Calculations on Y2Ir3Zn (space group R-3m) with r2SCAN yield a reflectance (450 nm) of 56 %, a reflectance (550 nm) of 52 %, a reflectance (633 nm) of 53 % and a reflectance (650 nm) of 54 %.

Calculations on the lithium thorium aluminum silicide LiThAlSi$_2$ (space group I$\bar{4}$m2, #119) with r2SCAN yield a reflectance (450 nm) of 50 %, a reflectance (550 nm) of 57 %, a reflectance (633 nm) of 66 % and a reflectance (650 nm) of 66 %.

Calculations on YIrZn intermetallic (space group Cmcm, #63) with r2SCAN yield a reflectance (450 nm) of 44 %, a reflectance (550 nm) of 49 %, a reflectance (633 nm) of 55 % and a reflectance (650 nm) of 56 %.

Calculations on Ta$_3$Nb$_4$Ni$_6$ intermetallic (space group R$\bar{3}$m, #166) with r2SCAN yield a reflectance (450 nm) of 57 %, a reflectance (550 nm) of 58 %, a reflectance (633 nm) of 58 % and a reflectance (650 nm) of 60 %.

With r2SCAN, we obtain for La2Ni2Ag (space group P4/mbm) a reflectance (450 nm) of 55 %, a reflectance (550 nm) of 59 %, a reflectance (633 nm) of 61 % and a reflectance (650 nm) of 62 %.

With r2SCAN, we obtain for V$_3$Ag$_2$TeS$_6$ (space group Amm2, #38) a reflectance (450 nm) of 37 %, a reflectance (550 nm) of 41 %, a reflectance (633 nm) of 44 % and a reflectance (650 nm) of 45 %.

Calculations on the sodium hafnium tin selenide Na$_2$HfSnSe$_4$ (space group P2/m, #10) with r2SCAN+rVV10 yield a reflectance (450 nm) of 24 %, a reflectance (550 nm) of 37 %, a reflectance (633 nm) of 38 % and a reflectance (650 nm) of 38 %.

Calculations on MgNbPd$_4$ intermetallic (space group C2/m, #12) with r2SCAN yield a reflectance (450 nm) of 59 %, a reflectance (550 nm) of 56 %, a reflectance (633 nm) of 57 % and a reflectance (650 nm) of 56 %.

Calculations on ZrBi$_3$ intermetallic (space group Cmcm, #63) with r2SCAN+rVV10 yield a reflectance (450 nm) of 59 %, a reflectance (550 nm) of 61 %, a reflectance (633 nm) of 60 % and a reflectance (650 nm) of 60 %.

Calculations on Sc$_2$GeTe (space group R3m, #160) with r2SCAN yield a reflectance (450 nm) of 44 %, a reflectance (550 nm) of 41 %, a reflectance (633 nm) of 39 % and a reflectance (650 nm) of 39 %.

Calculations on Y3TaB7 (space group Cmcm) with r2SCAN yield a reflectance (450 nm) of 38 %, a reflectance (550 nm) of 40 %, a reflectance (633 nm) of 41 % and a reflectance (650 nm) of 41 %.

With r2SCAN, we obtain for the palladium zinc antimonide Pd$_3$ZnSb (space group P2$_1$/m, #11) a reflectance (450 nm) of 47 %, a reflectance (550 nm) of 51 %, a reflectance (633 nm) of 56 % and a reflectance (650 nm) of 57 %.

Calculations on the nickel germanide Ni$_7$Ge (space group P$\bar{6}$m2, #187) with r2SCAN yield a reflectance (450 nm) of 59 %, a reflectance (550 nm) of 66 %, a reflectance (633 nm) of 65 % and a reflectance (650 nm) of 66 %.

With r2SCAN, we obtain for MgRhCuAu intermetallic (space group Pmmm, #47) a reflectance (450 nm) of 51 %, a reflectance (550 nm) of 54 %, a reflectance (633 nm) of 59 % and a reflectance (650 nm) of 60 %.

With r2SCAN+rVV10, we obtain for the barium scandium bismuth sulfide Ba$_2$Sc$_2$Bi$_2$S (space group I4/mmm, #139) a reflectance (450 nm) of 36 %, a reflectance (550 nm) of 35 %, a reflectance (633 nm) of 36 % and a reflectance (650 nm) of 36 %.

Calculations on the yttrium tantalum nitride Y$_5$TaN$_6$ (space group C2/m, #12) with r2SCAN yield a reflectance (450 nm) of 19 %, a reflectance (550 nm) of 5 %, a reflectance (633 nm) of 20 % and a reflectance (650 nm) of 31 %.

With r2SCAN, we obtain for the lanthanum copper germanide La$_3$Cu$_2$Ge$_3$ (space group Cmcm, #63) a reflectance (450 nm) of 44 %, a reflectance (550 nm) of 47 %, a reflectance (633 nm) of 49 % and a reflectance (650 nm) of 50 %.

Calculations on VMoCo6 (space group P-6m2) with r2SCAN yield a reflectance (450 nm) of 71 %, a reflectance (550 nm) of 71 %, a reflectance (633 nm) of 70 % and a reflectance (650 nm) of 70 %.

With r2SCAN, we obtain for CaCu$_5$In$_2$ intermetallic (space group Immm, #71) a reflectance (450 nm) of 59 %, a reflectance (550 nm) of 75 %, a reflectance (633 nm) of 78 % and a reflectance (650 nm) of 79 %.

Calculations on SrIrBN (space group P4/nmm) with r2SCAN yield a reflectance (450 nm) of 50 %, a reflectance (550 nm) of 58 %, a reflectance (633 nm) of 51 % and a reflectance (650 nm) of 50 %.

Calculations on Fe2AlSi (space group Fm-3m) with r2SCAN yield a reflectance (450 nm) of 43 %, a reflectance (550 nm) of 49 %, a reflectance (633 nm) of 46 % and a reflectance (650 nm) of 45 %.

Calculations on the platinum cadmium germanide Pt$_5$CdGe (space group P4/mmm, #123) with r2SCAN yield a reflectance (450 nm) of 61 %, a reflectance (550 nm) of 64 %, a reflectance (633 nm) of 62 % and a reflectance (650 nm) of 61 %.

Calculations on the calcium yttrium rhodium arsenide CaYRh$_2$As$_2$ (space group P$\bar{3}$m1, #164) with r2SCAN yield a reflectance (450 nm) of 49 %, a reflectance (550 nm) of 46 %, a reflectance (633 nm) of 58 % and a reflectance (650 nm) of 60 %.

Calculations on Ba2AgO2Cl2 (space group I4/mmm) with r2SCAN yield a reflectance (450 nm) of 6 %, a reflectance (550 nm) of 15 %, a reflectance (633 nm) of 10 % and a reflectance (650 nm) of 9 %.

Calculations on the lanthanum ruthenium arsenide LaRu$_2$As$_2$ (space group P4/nmm, #129) with r2SCAN yield a reflectance (450 nm) of 39 %, a reflectance (550 nm) of 50 %, a reflectance (633 nm) of 51 % and a reflectance (650 nm) of 51 %.

With r2SCAN, we obtain for Hf2GeAs (space group P4/mmm) a reflectance (450 nm) of 45 %, a reflectance (550 nm) of 44 %, a reflectance (633 nm) of 42 % and a reflectance (650 nm) of 42 %.

With r2SCAN, we obtain for the silver titanium selenide AgTi$_3$Se$_6$ (space group R$\bar{3}$, #148) a reflectance (450 nm) of 29 %, a reflectance (550 nm) of 28 %, a reflectance (633 nm) of 36 % and a reflectance (650 nm) of 36 %.

Calculations on the barium copper silver arsenide Ba$_2$Cu$_3$AgAs$_4$ (space group P$\bar{4}$m2, #115) with r2SCAN yield a reflectance (450 nm) of 37 %, a reflectance (550 nm) of 29 %, a reflectance (633 nm) of 29 % and a reflectance (650 nm) of 32 %.

Calculations on MgAgAl$_3$ intermetallic (space group P2$_1$/m, #11) with r2SCAN yield a reflectance (450 nm) of 78 %, a reflectance (550 nm) of 77 %, a reflectance (633 nm) of 77 % and a reflectance (650 nm) of 77 %.

With r2SCAN, we obtain for Sr$_3$Ag$_2$In$_3$ intermetallic (space group Cmcm, #63) a reflectance (450 nm) of 49 %, a reflectance (550 nm) of 60 %, a reflectance (633 nm) of 62 % and a reflectance (650 nm) of 62 %.

Calculations on TbPtSn intermetallic (space group Pnma, #62) with r2SCAN yield a reflectance (450 nm) of 40 %, a reflectance (550 nm) of 43 %, a reflectance (633 nm) of 48 % and a reflectance (650 nm) of 48 %.

Calculations on LaAlSn2 (space group P4/mmm) with r2SCAN yield a reflectance (450 nm) of 66 %, a reflectance (550 nm) of 68 %, a reflectance (633 nm) of 72 % and a reflectance (650 nm) of 74 %.